Simulation summary

[SevenNet-l3i5 (machine-learned potential)] PbO (Fm3̄m, No. 225) (remark: doubtful: it includes the strain energy of another functional's geometry): energy difference ΔE with respect to the Pbcm phase = 172.6 meV/atom
[DFT (r2SCAN)] ReO3-type WO₃ (remark: doubtful: it includes the strain energy of another functional's geometry): energy difference ΔE with respect to the Pbcm phase = 44.28 meV/atom